First-principles data

compound	space group	case	theory	remark	result
rhombohedral zirconium niobium carbide Zr$_2$Nb$_2$C$_3$	R-3m	neutral vacant zirconium site, 28-atom cell	DFT (r2SCAN)	-	mean outward shift of the defect site's first shell of neighbours 0.020 Å; largest shift of a host atom 0.152 Å
tetragonal TiSiO$_4$(001)	P-42$_1$m	17.1 Å film	DFT (PBEsol)	-	ionization energy 4.9 eV
monoclinic silver zinc gallium sulfide AgZnGaS$_3$(010)	Cm	3.8 Å film	r2SCAN+D3(BJ)	doubtful: it includes the strain energy of another functional's geometry	surface energy 0.5 J/m2
Ti2Pd2InGa	P-6m2	Mg substituting for Ti, 1 in 12	MS1	-	density of states within about 0.4 eV of the Fermi level 0.612 states/eV per atom
layered Li$_2$Ti$_3$O$_7$	-	indium on the titanium site (site 3 of 3), 1 in 12	PET-OMat-S (machine-learned potential)	-	substitution energy 5.9 eV
Ta3GaC2	P63/mmc	neutral Ga vacancy, 48-atom cell	hybrid DFT (HSE06)	-	density of states within about 0.4 eV of the Fermi level 0.259 states/eV per atom
Ag3PO3	R3c	-	DFT (r2SCAN)	-	formation energy -1.0 eV/atom
trigonal calcium lead iodide Ca$_2$PbI$_6$	P-31m	neutral vacant iodine site, 27-atom cell	HSE06+D3(BJ)	-	calculated widest gap near the Fermi level 2.000 eV; calculated gap between filled and empty levels 1.345 eV; net spin moment of the cell 1 μB; largest spin moment on one atom 0.352 μB